DFT results

Calculations on hafnium disulphide (HfS2) in P-3m1 (1T phase, [10-10] uniaxial tensile loading, remaining stresses relaxed to zero) with r²SCAN+rVV10 yield a gap between the layers (at 12.5% tensile strain) of 2.992 Å.

With r²SCAN+rVV10, we obtain for tungsten(IV) selenide (WSe2) in P6_3/mmc (2H, tensile loading ∥ [10-10], uniaxial stress state) a gap between the layers (at 12.5% tensile strain) of 3.209 Å, a gap between the layers (at 15% tensile strain) of 3.204 Å, a gap between the layers (at 17.5% tensile strain) of 3.204 Å, a gap between the layers (at 20% tensile strain) of 3.200 Å, a gap between the layers (at 22.5% tensile strain) of 3.189 Å and a gap between the layers (at 25% tensile strain) of 3.171 Å.

Calculations on gallium monosulfide (GaS) in P6_3/mmc (isostructural with β-GaS, [0001] tensile strain under uniaxial stress conditions) with r²SCAN+rVV10 (remark: the structure may change to another form before the highest stress) yield a gap between the layers (at 10% tensile strain) of 3.947 Å and a gap between the layers (at 12.5% tensile strain) of 4.144 Å.

With r²SCAN+rVV10, we obtain for stannous oxide (SnO) in P4/nmm (litharge structure, in tension along [001], other stresses relaxed) a gap between the layers (at 0% tensile strain) of 2.480 Å, a gap between the layers (at 1% tensile strain) of 2.523 Å, a gap between the layers (at 2.5% tensile strain) of 2.587 Å, a gap between the layers (at 5% tensile strain) of 2.696 Å, a gap between the layers (at 5.6% tensile strain) of 2.724 Å and a gap between the layers (at 6.2% tensile strain) of 2.751 Å.